Cl2HK (space group R-3m) / mBJ / me* 1.32 m₀